Calculated properties

Calculations on Cl⁺ fragment ion production via e⁻ + IrFCl2 → IrFCl + Cl⁺ + 2e⁻ in the gas phase with PBE0-D3(BJ)//ωB97X-D3(BJ) (remark: not checked against measurements) yield a thermochemical threshold energy at 0 K of 15.60 eV.